TaNbS3Se (P3m1), point defect Bi(Ta), 1 of 4 replaced; PBE+D3(BJ) (remark: doubtful); DOS near EF (about ±0.4 eV): 0.524 states/eV per atom